{"formula": "zinc blende ZnO with Cd on 25% of the cation sites", "case": "stress-free, one quasi-random Zn36Cd12O48 cell", "xc": "DFT-PBEsol", "remark": "the same calculation in HSE06 missed its lab check", "calculated E_gap (counting any defect levels) [eV]": 0.2}
{"formula": "Sc-doped polar orthorhombic Hf0.5Zr0.5O2 (Pca2₁) with Sc on 6.25% of cation sites and charge-compensating vacancies on 1.56% of O sites", "case": "(001) film under -2% biaxial strain, one quasirandom Hf15Zr15Sc2O63 supercell, lowest of the unconstrained polarization-reversal paths found, 32 f.u. reversed", "xc": "HSE06 on r²SCAN+rVV10 geometries", "calculated E_gap (at the transition state) [eV]": 5.2}
{"formula": "monoclinic (P21/c) ZrO2 with La on 12.5% and Ti on 6.25% of cation sites and compensating vacancies on 3.12% of O sites", "case": "0 GPa, Zr26La4Ti2O62 quasirandom supercell, single configuration", "xc": "HSE06 on r²SCAN+rVV10 geometries", "remark": "not checked against measurements", "calculated E_gap (counting any defect levels) [eV]": 4.6}
{"formula": "zinc-blende-type GaN alloyed with Zn and Zr at cation fractions of 16.7% and 16.7%, respectively", "case": "0 GPa, Ga32Zn8Zr8N48 quasirandom supercell, single configuration", "xc": "DFT-r2SCAN", "remark": "the same calculation in HSE06 missed its lab check", "calculated E_gap (counting any defect levels) [eV]": 2.0}